First-principles data

| Crystal | Symmetry | Case | Method | Remark | Result | observed |
|---|---|---|---|---|---|---|
| TiNb2WN4 | P3m1, trigonal | - | GGA-PBEsol | - | lowest optical phonon at the zone centre (negative if imaginary) 115.2 cm⁻¹ | - |
| CsNbF6 | R-3m, rhombohedral | - | PET-MAD-S 1.6 (machine-learned potential) | - | energy of formation -3.41 eV per atom | - |
| TiZnGa | P-6m2, hexagonal | - | HSE06 hybrid DFT | - | density of states within about 0.2 eV of the Fermi level 0.283 states/eV per atom; mean Fermi velocity 5.006 10⁵ m/s; shear modulus (Hill average) 86.39 GPa; Young's modulus (Hill average) 209.5 GPa; elastic constant C11 240.8 GPa; elastic constant C12 80.66 GPa | - |
| MgZrN2 | R-3m, rhombohedral | - | MACE-MPA-0+D3(BJ) (machine-learned potential) | - | volume 11.3 Å³ per atom | - |
| Ag2CdGeSe3Te | Cm, monoclinic | under biaxial strain of +1.6% in the (010) plane | vdW-DF2 | - | energy relative to the unstrained cell 2.777 meV/atom; mean in-plane stress, positive in tension 0.884 GPa | - |
| LaTaO4 | Cmc21, orthorhombic | under biaxial strain of -1.5% in the (100) plane | DD-RSH-CAM | - | theoretical smallest direct gap 6.124 eV | - |
| Cd2SnS2Se | P3m1, trigonal | in the Pb2SnS2Se lattice | DFT-LDA | doubtful: a control may not isolate what it is meant to, or may not be quite as described; without LO-TO splitting | top optical phonon 201 cm⁻¹ | - |
| YGaN2 | I-42d | - | GGA-PBEsol | - | hole mass (harmonic mean over directions) 1.021 m_e | - |
| HfCuSi2 | P4/nmm | -1.2% biaxial strain in the (001) plane | GGA-PBEsol | - | volume 14.6 Å³ per atom | - |
| Cs2RbZn3H9 | R-3m | - | vdW-DF2 | - | energy of formation -0.06 eV per atom | - |
| CsRb2NbSe3Te | Cm, monoclinic | +1% uniaxial strain parallel to [010] | HISS | without LO-TO splitting | top optical phonon 330 cm⁻¹ | - |
| Pd2Si | I4/mmm, tetragonal | - | DFT-LDA | - | energy of formation -0.57 eV per atom | Pd2Si (P-62m): formation enthalpy -240 kJ/mol (298 K) |
| NaAlS2 | C2/c, monoclinic | - | GGA-PBEsol | - | volume 21.3 Å³ per atom | - |
| SrZn2Pd3 | P6/mmm, hexagonal | - | optB88-vdW | - | theoretical band gap 0.00 eV | - |
| RbBa2TlI6 | R3, rhombohedral | - | HISS | - | theoretical smallest direct gap 5.037 eV | - |
| ordered Sr0.5Ca0.5Ga | Amm2, orthorhombic | - | optB88-vdW | - | density of states within about 0.2 eV of the Fermi level 0.536 states/eV per atom; mean Fermi velocity 4.529 10⁵ m/s | - |
| MnIr3 | P4/mmm, tetragonal | - | PBEsol+DMFT | not the ground state | theoretical band gap 0.00 eV | - |
| Ge5SSe3Te | R3m, rhombohedral | under biaxial strain of +0.5% in the (0001) plane | r2SCAN meta-GGA | without LO-TO splitting | top optical phonon 250 cm⁻¹ | - |
| TaSiGe | P3212, trigonal | - | HSE06 hybrid DFT | - | theoretical band gap 0.00 eV | TaSiGe (phase not stated): band gap 0 eV (metallic, no gap) |
| Mg4ZnSe2Te3 | R3m, rhombohedral | - | r2SCAN meta-GGA | - | volume 29.8 Å³ per atom | - |
| Ta2NbCN2 | Pm, monoclinic | - | MACE-MPA-0 (machine-learned potential) | - | volume 11.7 Å³ per atom | - |
| BaZn2AgGa | I4mm, tetragonal | - | PET-OMAD-S (machine-learned potential) | - | bulk modulus 52 GPa | - |
| SrAg2GeSi | I4mm, tetragonal | - | GGA-PBEsol | - | bulk modulus 78 GPa | - |
| B5N3PAs | Imm2, orthorhombic | - | mBEEF | doubtful | hole mass (harmonic mean over directions) 0.299 m_e | - |